K4ZnP2 (R-3m), (11-20) surface, 14.2 Å film; DFT-HSE06; electron affinity (EA): 2.04 eV
Al5GaN4As2 (P31m); DFT (LDA); volume per atom: 13.7 Å^3/atom
LaYGa2O6 (R32); DFT-PBE; average high-frequency dielectric constant: 4.828; orientationally averaged refractive index in the long-wavelength limit: 2.197; ne − no: -0.078
MgZnO2 (R-3m), (11-20) surface, 9.0 Å film; DFT-PBE; electron affinity (EA): 3.76 eV
tungsten molybdenum carbide (WMo₃C₄) (P6₃/mmc, #194), Cl at the C position (next to 6 Mo), 1-in-16 replacement; DFT-r2SCAN; average DOS within approximately ±0.4 eV of the Fermi level: 0.298 states/eV per atom
periclase (MgO), (001)-oriented surface, thickness t = 10.5 Å; DFT (LDA); computed Eg (direct): 4.061 eV; vs measured: bulk MgO (rocksalt, Fm-3m): band gap 7.5 eV (approximate value)
RuIr intermetallic, (0001)-cut slab, ~9 Å slab cut parallel to {0001} of the hexagonal parent structure, with Ag occupying the outermost Ir sites; DFT-PBEsol (remark: doubtful: the average over energy may be far from the value at the Fermi level itself, and can even change the other way); average DOS within approximately ±0.2 eV of the Fermi level: 0.883 states/eV per atom
SrTiO3 (P4/mmm), Bi substituting for Sr, under +1% of biaxial strain in the (001) plane, 1 in 6; RPBE (remark: doubtful: it includes the strain energy of another functional's geometry); substitution energy E_sub: 5.56 eV